Computed values

dissociative attachment process e + AlCl(AsH3) → Cl⁻ + Al(AsH3) in the gas phase by CCSD(T)//ωB97X-D3(BJ) (remark: not checked against measurements) => thermochemical threshold at 0 K 1.51 eV
tetragonal (P42/nmc) Hf0.5Zr0.5O2 with Mg on 3.12% of the cation sites and compensating vacancies on 1.56% of the O sites, clamped to the polar phase's (111) plane at +3% biaxial strain, in its own lowest orientation, one quasi-random Zr16Hf15MgO63 cell by DFT-LDA (remark: the same calculation in r2SCAN+rVV10 missed its lab check; the tetragonal cell is distorted, and is tetragonal only on average) => orientationally averaged static dielectric constant, clamped cell 28.5, static relative permittivity perpendicular to the film plane, strain held fixed, 4-fold axis inclined about 55° to the normal 23.5, smallest principal static relative permittivity, strain-clamped 20.5, intermediate principal clamped static permittivity ε^S 29.1, highest principal static relative permittivity at constant strain 36.0
the gas-phase ion-pair formation e⁻ + WF6(NMe3) → WF5(NMe3)⁺ + F⁻ + e⁻ by B2GP-PLYP-D3(BJ)//ωB97X-D3(BJ) (remark: not checked against measurements) => thermochemical threshold at 0 K 8.10 eV
α-quartz SiO2 (P3221), complex of hafnium at the silicon position and a missing oxygen atom (Hf_Si–v_O), spin magnetic moments of 0 and 1 μB in charge states +2 and +1, respectively, metastable in charge state +2 by DD-r²SCAN (remark: one charge is never the lowest (negative U); one vibration describes it poorly; such values missed their lab check) => S (q = +2, from the q = +1 geometry) 78, accepting-mode phonon energy ħΩ for charge state +2, along the +2/+1 configuration coordinate 50 meV, S (q = +1, from the q = +2 geometry) 52, accepting-mode phonon energy ħΩ for charge state +1, along the +2/+1 configuration coordinate 27 meV, emission bandwidth at 0 K for electron capture by a center of charge +2 0.49 eV
HfO2 (amorphous, 6.7 surface OH per nm²), surface Hf atom (bonded to 6 O, and to C of the adsorbate; 1.4 Å below the adsorbate-free surface's top heavy atom) beside intact adsorbed AlMe3, at a coverage of 0.84/nm² by r²SCAN+rVV10 (remark: one small patch, and a learned potential made the glass; a bond of the surface opens) => d_min(Hf–O) 2.03 Å, largest bond length d(Hf–O) 2.26 Å, bond length between surface Hf and adsorbate C 2.71 Å
gaseous SiMe3Et, name: ethyltrimethylsilane by binary-encounter-Bethe (BEB) theory on Hartree-Fock orbitals with an ωB97M-V threshold (remark: not checked against measurements) => Maxwellian electron-impact ionization rate coefficient at Te = 2 eV 2.9e-16 m³/s, Maxwellian electron-impact ionization rate coefficient at Te = 3 eV 2.7e-15 m³/s, Maxwellian electron-impact ionization rate coefficient at Te = 5 eV 2e-14 m³/s, Maxwellian electron-impact ionization rate coefficient at Te = 10 eV 1.2e-13 m³/s
Ru(0001), with a quarter layer of O in hcp hollows (2×2), C atom (bonded to H and 2 C, and to O of the surface) of intact adsorbed benzaldehyde, coverage 0.99 per nm² by PBEsol ΔSCF on r²SCAN+rVV10 geometries (remark: its lab check passed, but had no case like this; a bond of the surface opens) => C 1s core-level binding energy relative to EF (calibrated against one experimental peak) 285.87 eV
short-circuited capacitor of tetragonal P4mm PbTiO3(001) with TiN(001) electrodes, 17 cation planes thick, ending in PbO, rock-salt TiN strained to fit the film, abrupt single-domain model by LDA on r²SCAN+rVV10 geometries (remark: not checked against measurements; the electrode is strained by up to 8.1%; carriers spilled into the film in r2SCAN+rVV10, so barriers and fields reflect a pinned band edge, not the interface) => normal component of the electric field within the film (negative if directed against the polarisation) 0.1 MV/cm
InGaZnO4 (P2/m), F on O's site next to N on O's site, with its cations ordered, in its lowest form at each charge by DD-r²SCAN (remark: its two charges lie on unlike sites or axes; not checked against measurements) => trap level Et − Ev (0/1+) 2.21 eV, d(ET − EV)/dp, +1/0 level -22 meV/GPa, pressure dependence of the (+1/0) level depth below EC, d(EC − ET)/dP 45 meV/GPa
diamond cubic Si, complex of a substitutional aluminum impurity and a vacancy (Al_Si–v_Si), N↑ − N↓ equivalent to 0 μB at q = +1 and 1 μB at q = 0 by DD-r²SCAN => offset ΔQ of the potential energy curve minima for charge states +1 and 0 3.08 amu^½ Å, largest atomic displacement between the +1 and 0 charge states 0.45 Å
HfO2 in the tetragonal P42/nmc structure with Al replacing 18.8% of the cations, charge-balanced by vacancies on 4.69% of the O sites, unstressed, disorder represented by a single Hf26Al6O61 quasirandom cell by DFT-LDA (remark: not checked against measurements; the tetragonal cell is distorted, and is tetragonal only on average) => mean electronic dielectric constant 4.76
F adatom on Mo(110) precovered with 6.2 I atoms per nm², A = 1.12 nm² by rev-vdW-DF2 => shortest interfacial F–Mo bond, adsorbate F to surface Mo 2.10 Å
the reaction CCHCHCC* → CCHCHC* + C* on Ir(211) by rev-vdW-DF2 (remark: not checked against measurements) => reaction energy relative to isolated adsorbed species, without coadsorbate interactions -0.04 eV
solid In(C7H13N2)(Me)2 (C7H13N2 has SMILES CN=C(C)C=C(C)[N-]C), molecular crystal, space group P21212, hypothetical packing copied from the Al analogue by r²SCAN-D4//rev-vdW-DF2 (remark: the same calculation in rev-vdW-DF2 missed its lab check on differences between like compounds; the real compound may be bridged, and far less volatile) => electronic energy change on sublimation (no vibrational terms) 94.8 kJ/mol, latent heat of sublimation at 298 K 88.2 kJ/mol, ΔE_disp (D4 part of the static sublimation energy) 55.1 kJ/mol
gas-phase bond fission of SiF(NCO) yielding Si(NCO) + F by B2GP-PLYP-D3(BJ)//ωB97X-D3(BJ) (remark: not checked against measurements) => bond dissociation energy at 0 K 6.28 eV
amorphous In-Ga-Zn-O (In:Ga:Zn = 1:2:1), O atom (bonded to 3 Ga and 1 Zn at 1.84 to 2.27 Å), defect-free, melt-quenched sample 3 by HSE06 on r²SCAN geometries (remark: such values missed their lab check; a learned potential made the glass) => ¹⁷O quadrupolar coupling constant C_Q 4.27 MHz
F-substituted InGaZnO4 (R3m, 6.25% of the O sublattice, 3.1×10²¹ cm⁻³), crystal with Ga and Zn in separate layers, periodic array of neutral dopants, site beside 1 Ga and 3 Zn, at the undoped r2SCAN lattice, site symmetry 3m, no spin-orbit coupling by r2SCAN meta-GGA (remark: not checked against measurements; another form is close in energy, and other methods may prefer it) => band velocity renormalization v/v_undoped at the Fermi surface (corrected for Brillouin-zone folding) 1, band-unfolding weight on the Fermi surface 97 %, relative F weight in the band's Fermi-surface states 1.4 %, host band weight on the substitution site before doping (at the Fermi surface) 2.6 %
gas-phase dissociation NbO(OMe)3 → NbO(OMe)2 + OCH3 by r²SCAN-D4//ωB97X-D3(BJ) (remark: not checked against measurements) => bond dissociation energy at 0 K 4.48 eV
otherwise H-covered 3C-SiC(001)-2×1, reaction C2H2(g) → C2H2* (addition to dangling bonds; one C atom bonds to each site) at the two atoms of one dimer (bare Si and bare Si), surface supercell of 1.52 nm² by HSE06-D3(BJ)//r²SCAN+rVV10 (remark: r2SCAN+rVV10 missed its lab check on barriers; a barrierless path may exist; the saddle may be that of another motion) => activation energy with respect to the adsorbed reactant 0.00 eV, apparent barrier referenced to separated reactants -1.41 eV, Ea,rev 2.47 eV
TaHF4 adsorbed on Al-terminated Al3Ta(110) by rev-vdW-DF2 => shortest Ta(adsorbate)–Ta(surface) bond length 2.70 Å, shortest interfacial Ta–Al bond, adsorbate Ta to surface Al 2.86 Å, shortest interfacial F–Al bond, adsorbate F to surface Al 1.80 Å, shortest interfacial H–Al bond, adsorbate H to surface Al 1.72 Å, longest Ta–F bond in the adsorbed species 2.20 Å, intra-adsorbate Ta–H bond length 1.91 Å
amorphous GaZnO_x (Ga/Zn = 1/1), O atom (bonded to 2 Ga and 2 Zn; to 2 Ga and 1 Zn without the defect; 2.69 Å from the defect) at an O vacancy (charge +2; the missing O was bonded to 1 Ga and 3 Zn; nearest metals Zn at 2.0 Å, Zn at 2.3 Å, Zn at 2.5 Å, Ga at 3.2 Å and Ga at 3.2 Å) by HSE06 on r²SCAN geometries (remark: such values missed their lab check; a learned potential made the glass; includes a lasting rearrangement of the glass) => ¹⁷O quadrupolar coupling constant C_Q 3.02 MHz
clean InP(110) slab, surface In atom (bonded to 3 P, and to O of the adsorbate; 0.5 Å below the adsorbate-free surface's top heavy atom) beside intact adsorbed acetic acid, at a coverage of 0.68/nm² by r²SCAN+rVV10 => d_min(In–P) 2.53 Å, largest bond length d(In–P) 2.54 Å, bond length between surface In and adsorbate O 2.26 Å
vapor-phase ligand metathesis of MoO2F2 with AlH3 giving MoH(O)2F and AlH2F by PBE0-D3(BJ)//ωB97X-D3(BJ) (remark: not checked against measurements) => enthalpy change from reactants to products at 298 K -57.9 kJ/mol
reaction OsH(g) → Os(g) + H(g) by PBE0-D3(BJ)//ωB97X-D3(BJ) (remark: not checked against measurements) => bond dissociation energy at 0 K 2.64 eV
gas-phase ion-pair formation e⁻ + W(CO)4(SMe2) → W(CO)3(SMe2)⁻ + CO⁺ + e⁻ by r²SCAN-D4//ωB97X-D3(BJ) (remark: not checked against measurements) => thermochemical threshold at 0 K 14.55 eV
alpha-Zn3P2 (P42/nmc) by RPBE//rev-vdW-DF2 (remark: not checked against measurements) => enthalpy of formation at 298 K from solid Zn and black phosphorus (harmonic approximation) -0.234 eV atom⁻¹
amorphous Al2O3 with one added Li atom, q = +1 e, averaged over the simulation cells by r2SCAN meta-GGA (remark: not checked against measurements; a learned potential made the glass) => Em for migration 10 Å away from the lowest-energy site 1.97 eV
6.25 cat.% Si-doped ZrO2 in the antipolar o-phase (Pbca) with the dopant atoms progressively filling adjoining cation layers perpendicular to the b direction of the ferroelectric cell, variable-cell relaxation to zero stress, Zr30Si2O64 supercell by HSE06 on r²SCAN+rVV10 geometries (remark: not checked against measurements) => theoretical band-gap energy (counting any defect levels) 5.25 eV
S substituting for Al at the Σ5 (310)[001] symmetric tilt grain boundary in CsCl-type IrAl, substituting for Al 0.7 Å from the boundary plane, one solute atom per 0.85 nm² by r2SCAN meta-GGA (remark: not checked against measurements; the solute relaxes over 1 Å off that site) => segregation energy relative to a substitutional site in bulk IrAl (negative = favorable segregation) -2.83 eV
HfZrO4 (Pc), Mg_i migration, an ordered alloy, path: the lowest for long-range travel along one line, charge +2 by DFT (PBEsol) (remark: not checked against measurements) => migration barrier 2.32 eV
amorphous Al3O3N network, reaction Al-O + H2O → Al-OH + H-O of one molecule with one Al-O bond, attack at Al bearing 2 O and 2 N, one 1.79 Å bond chosen as representative, leaving O attached to 3 Al with its other bonds 89° and 131° from it by rev-vdW-DF2 on r²SCAN+rVV10 geometries (remark: not checked against measurements; a learned potential made the glass; other bonds change too; the search is unsure in glasses with a metal) => pre-reactive complex energy relative to the separated reactants (free molecule and empty glass) 1.35 eV
gaseous AsH(OH), name: hydrido(hydroxo)arsenic by binary-encounter-Bethe (BEB) theory on Hartree-Fock orbitals with an ωB97M-V threshold (remark: not checked against measurements) => maximum total electron ionization cross section σ_max 5.94 Å², incident electron energy at maximum ionization cross section 70 eV